Crystal & Space group & System & Theory & Theoretical Eg^dir [eV] & experiment \\
\hline
alpha-UH2O4 & - & (100)-plane biaxial strain: +2% & DSH & 6.137 & - \\
C6H17BiN2O5 & P-1 & - & ωB97X & 7.666 & - \\
WAlO4 & C2/m & (100)-plane biaxial strain: +2% & GLLB-SC & 1.983 & - \\
InGaP2 & P3m1 & - & HSE06@PBE & 1.446 & Ga0.5In0.5P (alloy, F-43m): band gap = 1.9 eV (298 K, direct, disordered, lattice-matched to GaAs, spectroscopic ellipsometry) \\